DFT results

1. a free-standing (100) film of 6 cation layers cut from β (C2/m) Ga2O3, indexed on a 12.2 × 3.0 × 5.8 Å cell, 2×1 cell, bare, doped with 1 In for Ga per 35 Å² cell, dopants in the middle layers: one-shot HSE06 on r2SCAN+rVV10 orbitals and geometries (remark: not checked against measurements) solution energy (taking up bixbyite In2O3 and giving off β-Ga2O3) 0.287 eV per In
2. CN adsorbed on the I-precovered (3.3 nm⁻²), Al/Co-terminated CoAl(110) surface, 0.91 nm² cell: RPBE//rev-vdW-DF2 (remark: the same calculation in rev-vdW-DF2 missed its lab check on clean surfaces) energy of formation from CH4(g), NH3(g) and H2(g) 2.09 eV, shift in adsorption energy vs. the clean surface (positive if weaker) -0.13 eV
3. interstitial H near the interface of HfO2/SiO2 on Si0.75Ge0.25(001) strained to Si, 1.4 Å into the amorphous SiO2 from interface 4, the lower (001) face of Si0.75Ge0.25 against SiO2, bonded to 1 Si at charge +1, bonded to 1 Si at charge -1, Fermi level at the VBM of Si0.75Ge0.25, against H2 molecules: HISS (remark: one site in one model; its rebonding leaves an atom further out short of a bond; not checked against measurements) formation energy for a defect charge of +1 0.88 eV, formation energy for a defect charge of 0 1.13 eV, formation energy for a defect charge of -1 2.10 eV
4. gas-phase reaction of (η5-C5H5)Ni(NO) with CH3OH to form Ni(CH3O)(NO) and C5H6: r2SCAN-D4//ωB97X-D3(BJ) (remark: the same calculation in ωB97M-V missed its lab check on transition metals' reaction enthalpies; spin-contaminated) ΔH of reaction at 298 K 129.0 kJ mol⁻¹
5. substitutionally Mo-doped Σ5 (210)[001] symmetric tilt GB in fcc Cu, one Mo atom per 0.14 nm² of boundary, pulled along its normal at 0 K with the lateral lattice held, 30-site bicrystal 3.6 Å across at its narrowest with boundaries 12 Å apart, strain counted from the clean bicrystal's length, tension positive: PBEsol (remark: not fully relaxed) normal stress at 33% strain 16.2 GPa
6. transition structure for forming Pt(CH2)(CH3)(CO)2 and CH4 from Pt(CH3)2(CO)2 and CH3 by gas-phase abstraction, doublet path: ωB97X-D3(BJ) d(C–H) of the breaking bond 1.30 Å, Mayer bond index of the breaking C···H bond 0.57, length of the forming C–H bond 1.40 Å, BO_Mayer(C–H) of the forming bond 0.48
7. adsorbate-free β-phase Ga2O3(010), ordered monolayer of the sulfonic acid C12H26O3S (R-SO3H → RSO3* + H*, R = dodecyl, H* on a surface anion), 4.37 molecules per nm², 3 per cell: optB88-vdW on rev-vdW-DF2 geometries (remark: this kind of calculation missed its lab check; such changes were mostly too negative) change in work function after coating, taken as the vacuum-level step with band bending neglected -1.25 eV
8. ZrH2Cl2 + H2 → ZrH3Cl + HCl (gas-phase protonolysis): ωB97X-D3(BJ) ΔrS(298 K, 1 bar) 19.0 J/(mol K), change in zero-point energy on reaction 2.2 kJ mol⁻¹
9. wurtzite ZnO, Fe interstitial, charge +3, 5 unpaired electrons, no free-carrier scattering, 1e20 defects/cm³, averaged over directions: PBEsol (partly with r2SCAN force constants) + T-matrix and Boltzmann transport (remark: the same calculation in r2SCAN missed its lab check on dopants that give free carriers; the defect's scattering is probably a little low; leaves out scattering by the defect's spin or reorientation) phonon thermal conductivity at 300 K including only the defect's force-constant perturbation and not its mass 21.5 W/mK
10. MgO (Fm-3m), Hg on Mg's site, charge -1, spin 1/2, about Oh symmetry, nucleus: O with 5 Mg at 1.93 to 2.12 Å and 1 Hg at 2.36 Å, 2.36 Å from the atom with the most spin, mean of 6 alike: HSE06 ¹⁷O A-tensor eigenvalue of smallest magnitude -97.9 MHz, oxygen-17 hyperfine interaction tensor eigenvalue with the middle absolute value -97.9 MHz, ¹⁷O A-tensor eigenvalue of largest magnitude -135 MHz, A_iso^core(¹⁷O) 8.26 MHz
11. Re (P63/mmc, #194), freestanding 0.63 nm thick membrane with (10-11) surface orientation, made, 6 atomic layers, both faces Re-terminated and cut 0.35 Å above the next layer, 300 K, current along [1-210]: r²SCAN (remark: not checked against measurements) ballistic conductance per unit width at E − EF = -0.2 eV 10.1 G₀/nm, ballistic conductance per unit width at E − EF = -0.1 eV 10.4 G₀/nm, ballistic conductance per unit width at E − EF = +0.1 eV 11.1 G₀/nm, ballistic conductance per unit width at E − EF = +0.2 eV 11.5 G₀/nm
12. regular Sn-Al bond with added F near the interface of amorphous Al2O3 on SnO(001), 0.7 Å into the SnO from interface 1: r2SCAN+rVV10 (remark: one site in one model; shallow levels aren't counted; the passivant doesn't stay bonded at the defect) defect charge q stable over the whole SnO bandgap -1 e
13. homogeneous gas reaction Zn(C2H5)2 + Cl → Zn(CH3CH)(C2H5) + HCl (abstraction by Cl): ωB97X-D3(BJ) ΔrS(298 K, 1 bar) 38.6 J/(mol K), change in zero-point energy on reaction -17.0 kJ mol⁻¹
14. silicon-doped wurtzite Zn0.67Mg0.33O (4.17% of the cation sites) with 4.17% compensating cation vacancies, stress-free, one quasi-random Zn28Mg16Si2O48 cell, lowest unconstrained path found for polarization reversal in 48 formula units: LDA (remark: not checked against measurements) energy barrier to polarisation reversal, ΔEb 22.7 meV per formula unit
15. monoclinic HfO2, Sn-H pair (Sn_Hf–H_i), net spin 1 μB at charge 0 and 0 μB at charge -1, in a metastable form at charge 0: DD-r2SCAN (remark: one charge is never the lowest (negative U); it has rearranged away from the named sites) mass-weighted displacement ΔQ between charge states 0 and -1 3.62 amu^½ Å, maximum displacement of any atom between the q = 0 and q = -1 geometries 0.62 Å
16. F on O's site in amorphous In-Zn oxide (In:Zn = 2:1), at an O site originally bonded to Zn at 1.90 Å, In at 2.05 Å, In at 2.08 Å: DD-PBE0 (remark: a learned potential made the glass; not checked against measurements; one site in one model; includes a lasting rearrangement of the glass) Fermi level, counted upwards from the conduction band minimum, at which the ion takes two electrons and parts into a neutral O vacancy and a distant ion (charge +1) 0.40 eV
17. gaseous V(NtBu)H3, name: (tert-butylimido)trihydridovanadium: ωB97X-D3(BJ) zero-point energy 4.007 eV
18. interstitial H in amorphous In-Sn oxide (In:Sn = 9:1), charge -1, as a hydroxyl whose O is bonded to In at 2.14 Å, In at 2.35 Å, In at 2.45 Å, with the next O 1.73 Å from H: r²SCAN (remark: a learned potential made the glass; this method's wavenumbers just missed their lab check) harmonic O–H bond-stretching wavenumber 3286 cm⁻¹, length of the O–H bond 0.986 Å, net Bader charge of H 0.60 e
19. NH3-facilitated water attack on cluster-modeled WO3 (WO2(OH)-OWO2OH) with W-O bond rupture in an aqueous medium, 3 further explicit waters, etchant at 1 mol/L, hydrolysis: B3LYP-D4/C-PCM (remark: this method missed its lab check; the vibrations don't confirm a saddle; the metal has fewer neighbors than in many solids, so may react far more easily than its film; the metal may hold too few waters; ωB97M-V's barriers on metals are below measured ones; forms with a further bridge, which can be much lower, were left out) G(top) − G(bottom) at 25 °C for the two points that set the ωB97M-V barrier 58.4 kJ mol⁻¹
20. clean C54 TiSi2(001) surface, surface Ti atom (bonded to 8 Si, and to O of the adsorbate; 0.1 Å above the adsorbate-free surface's top heavy atom) beside reacted W(CO)6 (split into C6O5W (on Si and Ti) and O (on Si and Ti)), coverage 0.64 per nm²: RPBE ΔSCF on r2SCAN+rVV10 geometries (remark: its lab check passed, but had no case like this; the thin slab distorts; the surface is metastable, as it has a lower form; other products may be lower) ΔEB(Ti 2p3/2) relative to the substrate line 0.54 eV
21. diamond-cubic Ge (Fd-3m), Cd on Ge's site, at the measured lattice, charge -1, spin 1/2, about Cs symmetry, nucleus: Ge with 4 Ge at 2.45 Å, 3.93 Å from the atom with the most spin, mean of 2 alike: DD-PBE0 on HSE06 geometries (remark: probably depends on the cell's size; sensitive to the k-mesh) net unpaired spin inside the atomic Voronoi polyhedron 0.029 electrons
22. bare ZrN(100), ordered monolayer of the amine C8H19N (R-NH2 → RNH2*, R = octyl), 4.77 molecules per nm², 1 per cell: optB88-vdW on rev-vdW-DF2 geometries (remark: not checked against measurements) reaction energy per molecule relative to the uncoated surface and gas-phase molecules (negative = favorable) -1.82 eV
23. O diffusion along the coincidence interface of Ru(0001) with Si-terminated 3C-SiC(111), matched at 4:3 surface cells, rotated by 30°, SiC strained by 1.4% and 1.4%: RPBE (remark: the same calculation in r2SCAN missed its lab check; an idealized interface) relative stability of substitutional O (energy above the lowest-energy O state there) 0.41 eV, energy of interstitial O above the most favourable O configuration there 0.00 eV
24. amorphous In-Ga-Zn-O (In:Ga:Zn = 2:1:2), O atom (neighbours Ga at 1.91 Å (which has 4 O), Zn at 2.02 Å (4 O), Zn at 2.15 Å (4 O), In at 2.18 Å (5 O); 2.38 Å from the defect) at an O vacancy (charge +2; the missing O was bonded to 1 In, 1 Ga and 2 Zn; nearest metals Ga at 2.1 Å, Zn at 2.4 Å, In at 2.6 Å, Zn at 2.8 Å and In at 3.1 Å): r²SCAN (remark: not checked against measurements; a learned potential made the glass; includes a lasting rearrangement of the glass; without the cell's charged background, about 0.2 eV higher per unit of positive charge; with the core hole its sign may differ) O 1s binding energy shift in the initial-state approximation, relative to the O mean in the pristine film 1.15 eV, initial-state contribution to the O 1s binding energy shift, referenced to the same atom with no defect present 0.82 eV